Computed values

At the DFT (r2SCAN) level, monoclinic CdC2N2Se2 in C2/c shows a lowest ω_opt(Γ) (< 0 if imaginary) of 22.47 cm-1, an average high-frequency dielectric constant of 3.782 and an orientationally averaged refractive index in the long-wavelength limit of 1.945.

At the DFT (PBEsol) level, Mg2Cd3S5 in R3m (at 0.5 GPa) shows a lowest ω_opt(Γ) (< 0 if imaginary) of 29.73 cm-1, an average high-frequency dielectric constant of 5.320, an orientationally averaged refractive index in the long-wavelength limit of 2.307 and a birefringence Δn (ne − no) of -0.025.

At the r2SCAN+D3(BJ) level, orthorhombic Ca2RbCl5 in Immm (P = 4.5 GPa) shows a lowest ω_opt(Γ) (< 0 if imaginary) of 81.40 cm-1, an average high-frequency dielectric constant of 2.983 and an orientationally averaged refractive index in the long-wavelength limit of 1.727.

According to BEEF-vdW, trigonal MgRbSbI6 in P312 (P = 8 GPa) has a lowest ω_opt(Γ) (< 0 if imaginary) of -42.18 cm-1.

According to PET-OMat-S (machine-learned potential), orthorhombic Ga5PBi3Sb in Imm2 has a lowest ω_opt(Γ) (< 0 if imaginary) of 30.25 cm-1.

At the DFT (r2SCAN) level, rhombohedral In2AlGa2N5 in R3m shows a lowest ω_opt(Γ) (< 0 if imaginary) of 60.11 cm-1.

According to DFT (PBEsol), tetragonal BiZn2Pb2SbF2 in P4mm has a lowest ω_opt(Γ) (< 0 if imaginary) of 30.60 cm-1.

According to DFT (PBEsol), hexagonal MoZrHfN3 in P-6m2 has a lowest ω_opt(Γ) (< 0 if imaginary) of 47.76 cm-1.

According to PET-OMat-S (machine-learned potential), cubic AlCuIr2 in Fm-3m has a lowest ω_opt(Γ) (< 0 if imaginary) of 121.0 cm-1.

According to DFT (PBEsol), L12 Pt3Ti in Pm-3m (P = 12 GPa) has a lowest ω_opt(Γ) (< 0 if imaginary) of 117.7 cm-1.

According to DFT (PBEsol), cubic Pd4CdSc in F-43m has a lowest ω_opt(Γ) (< 0 if imaginary) of -37.28 cm-1.

According to SevenNet-0 (machine-learned potential), monoclinic RhZr2Ge in P21/m has a lowest ω_opt(Γ) (< 0 if imaginary) of 55.70 cm-1.

At the DFT (r2SCAN) level, trigonal GaZn2Sc3 in P-3m1 (biaxially strained by -1.6% in the (0001) plane) shows a lowest ω_opt(Γ) (< 0 if imaginary) of 102.3 cm-1.

At the DFT (PBEsol) level, NiRh2Al3 in P-3m1 shows a lowest ω_opt(Γ) (< 0 if imaginary) of 153.6 cm-1.

At the hybrid DFT (HSE06) level, orthorhombic AuPtRhLu in Pmmm shows a lowest ω_opt(Γ) (< 0 if imaginary) of 96.45 cm-1.

At the hybrid DFT (HSE06) level, AlB2-type scandium diboride shows a lowest ω_opt(Γ) (< 0 if imaginary) of 425.1 cm-1.

At the rVV10 level, monoclinic AgSr4As in P2/m (at the lattice parameters of Ba4AgAs) shows a lowest ω_opt(Γ) (< 0 if imaginary) of 36.15 cm-1.

According to DFT (LDA), orthorhombic ZnPb3Se2Te2 in Amm2 has a lowest ω_opt(Γ) (< 0 if imaginary) of 28.85 cm-1.

According to DFT (r2SCAN), tetragonal PdPtHf4 in P4/mmm (uniaxially strained by -2.4% along [001]) has a lowest ω_opt(Γ) (< 0 if imaginary) of 58.54 cm-1.

At the r2SCAN+D3(BJ) level, monoclinic V2S5 (vanadium(V) sulfide) in P21/m (biaxially strained by +1% in the (001) plane) shows a lowest ω_opt(Γ) (< 0 if imaginary) of 55.21 cm-1.

According to DFT (PBEsol), tetragonal NaK2SbO4 in I-4 has a lowest ω_opt(Γ) (< 0 if imaginary) of 36.21 cm-1, an average high-frequency dielectric constant of 2.792, an orientationally averaged refractive index in the long-wavelength limit of 1.671 and a birefringence Δn (ne − no) of -0.007.

According to DFT (PBEsol), cubic AlZnMgCa in F-43m (P = 6 GPa) has a lowest ω_opt(Γ) (< 0 if imaginary) of 141.4 cm-1.

At the DFT (PBEsol) level, tetragonal BiCu2LiS4 in I-42m (biaxially strained by -0.75% in the (001) plane) shows a lowest ω_opt(Γ) (< 0 if imaginary) of 66.89 cm-1.

According to optB88-vdW, rock salt lead monoselenide (under +3.6% shear between [001] and [110]) has a lowest ω_opt(Γ) (< 0 if imaginary) of 33.93 cm-1.

At the DFT (PBEsol) level, cubic InIrZrMg in F-43m (uniaxially strained by -3% along [110]) shows a lowest ω_opt(Γ) (< 0 if imaginary) of 127.8 cm-1.

According to DFT (r2SCAN), Hg3CdSeTe3 in Pmm2 has a lowest ω_opt(Γ) (< 0 if imaginary) of 15.76 cm-1.

According to hybrid DFT (HSE06), Ag2CdSiSe4 in I-42m has a lowest ω_opt(Γ) (< 0 if imaginary) of 33.71 cm-1.

According to DFT (PBEsol), hexagonal AuCaSb in P63mc (uniaxially strained by +1.2% along [1-100]) has a lowest ω_opt(Γ) (< 0 if imaginary) of 52.08 cm-1.

At the DFT (PBEsol) level, orthorhombic CuSrH3 in Cmc21 (P = 10 GPa) shows a lowest ω_opt(Γ) (< 0 if imaginary) of 113.1 cm-1, an average high-frequency dielectric constant of 7.406 and an orientationally averaged refractive index in the long-wavelength limit of 2.721.

According to DFT (PBEsol), hexagonal Ti6SiSn2 in P-62m has a lowest ω_opt(Γ) (< 0 if imaginary) of 115.3 cm-1, a phonon-limited basal-plane resistivity at 300 K of 96.93 uOhm cm, a ρc (phonon-limited, 300 K) of 14.90 uOhm cm, an electron-phonon coupling strength λ of 0.163 and a conduction-electron mean free path at 300 K of 7.756 nm.

According to DFT (r2SCAN), trigonal AlGa5As6 in P3m1 has a lowest ω_opt(Γ) (< 0 if imaginary) of 39.76 cm-1, a Tr(κL)/3 at 300 K of 32.21 W/(m K), a phonon thermal conductivity κph in the plane normal to c at 300 K of 37.01 W/(m K) and an orientation-averaged phonon thermal conductivity at 300 K for isotopically pure material of 32.81 W/(m K).

According to DFT (PBEsol), rhombohedral ZrMgN2 in R-3m (P = 15 GPa) has a lowest ω_opt(Γ) (< 0 if imaginary) of 206.0 cm-1, an average high-frequency dielectric constant of 9.053, a Tr(κL)/3 at 300 K of 30.30 W/(m K), a phonon thermal conductivity κph in the plane normal to c at 300 K of 34.11 W/(m K), a lattice thermal conductivity in the c direction at 300 K of 22.70 W/(m K) and an orientation-averaged phonon thermal conductivity at 300 K for isotopically pure material of 32.36 W/(m K).